DFT results

At the PBE+SOC level, a 2D sheet of germanium diselenide shows an electron affinity (EA) of 4.36 eV. At the PBEsol level, manganese silicon nitride in Pna2_1 (+2.4% biaxial strain parallel to (001)) shows a largest local spin magnetic moment μ_spin of 3.575 μ_B and an average in-plane normal stress (+ tensile, − compressive) of 6.914 GPa. According to LDA, LiFeNO4 in Pnma (remark: not the ground state) has an atomic volume of 8.7 A^3/atom. According to PBE+U, Ag2NiGeO4 in Pmm2 (+2% biaxial strain parallel to (001)) has a net magnetic moment μ of 0.18 μ_B/atom. At the PBE level, Al4GeO8 in C2/m shows a hole effective mass (harmonic mean over directions) of 5.259 m_0. At the PBE level, ordered Na0.6Li0.4F in R-3m (uniaxially strained by +4.5% along [0001]) shows an average electron effective mass of 0.68 m_0. According to PBEsol, Ni2SbBr in P-4m2 has a formation energy per atom of 0.07 eV/atom. At the PBE level, CdZnSeS in Pmm2 (-1% biaxial strain in the (001) plane) shows an atomic volume of 24.5 A^3/atom. According to r2SCAN, protactinium oxytribromide in C2/m (remark: doubtful: it includes the strain energy of another functional's geometry) has a formation energy per atom of -2.41 eV/atom. According to PBEsol, ordered W0.125Mo0.875N in P-6m2 has a bulk elastic modulus of 384 GPa. At the MACE-MPA-0 (machine-learned potential) level, In2GaSb2Bi in Imm2 shows an atomic volume of 34.9 A^3/atom. At the PET-MAD-S 1.6 (machine-learned potential) level, HfTiNi2Sn2 in Pmn2_1 (+3% biaxial strain parallel to (100)) (remark: without LO-TO splitting) shows an ω_max(Γ) of 238 cm⁻¹.